Calculations on Cs substituting for Rb in RbCuO2 (C2/c) (1 in 8) with r2SCAN meta-GGA yield a ΔE_sub of 0.05 eV. With GGA-PBEsol, we obtain for C3N2OTi12 (Cmm2, no. 35) a volume of 12.4 A^3/atom. Calculations on a neutral Ta vacancy (13-fold site) in a sheet of Ta2Se (54-atom cell) with r2SCAN meta-GGA yield a height difference Δz between the highest and lowest atoms of 7.304 angstrom, an average outward displacement of the defect's nearest neighbors of -0.022 angstrom and a maximum host-atom displacement Δr_max of 0.122 angstrom. With PET-MAD-S 1.6 (machine-learned potential), we obtain for AlCu2IrSc4 (R-3m, no. 166) an elastic modulus C44 of 41.89 GPa, a νH of 0.289, a polycrystalline longitudinal elastic wave velocity vl of 4.890 km s⁻¹, a polycrystalline transverse sound velocity of 2.663 km s⁻¹ and a θD^el of 340.2 K. Calculations on CsNa2F3 (Immm) with GGA-PBEsol (remark: without LO-TO splitting) yield a highest optical phonon frequency at Γ of 294 cm-1. With r2SCAN meta-GGA, we obtain for Te incorporated on the S sublattice (Te_S) (site 4 of 6) in ordered SnS1.5Se0.5 (P3m1, no. 156) (1 in 18) (remark: doubtful: it includes the strain energy of another functional's geometry) a ΔE_sub of 0.74 eV. With rev-vdW-DF2, we obtain for Zn incorporated on the Pt sublattice (Zn_Pt) in PtTe2 (P-3m1, no. 164) (1 in 9) (remark: doubtful: it includes the strain energy of another functional's geometry) a ΔE_sub of 0.61 eV. With MACE-MPA-0 (machine-learned potential), we obtain for AsHgSbSr2 (Cmc21, no. 36) a lowest optical-branch frequency at the BZ center (negative for an imaginary mode) of 39.16 cm-1.